Calculated properties

Task: estimate the rev-vdW-DF2 result for the reaction Ta(NH3)Br3* → Ta(NH3)Br2* + Br* on N-terminated ε-TaN(10-11).
Answer: Ta-Br separation at the saddle point for the dissociating bond 3.39 Å, absolute value of the transition-state imaginary frequency, frozen slab 67 cm⁻¹, q_ads(TS), net Bader charge -0.19 e and ZPE correction to the forward barrier -0.02 eV

Q: What does rev-vdW-DF2 give for the reaction of Al(CH3CH(CH2)CH3)2* with TaBr5* to form Al(CH3CH(CH2)CH3)2Br* and TaBr4* on Al-terminated Al3Ta(110)?
A: The Ta-Br separation at the saddle point for the dissociating bond is 2.96 Å, the Al–Br distance in the transition state, forming bond is 3.95 Å, the absolute value of the transition-state imaginary frequency, frozen slab is 12 cm⁻¹, the q_ads(TS), net Bader charge is -2.54 e and the ZPE correction to the forward barrier is 0.00 eV.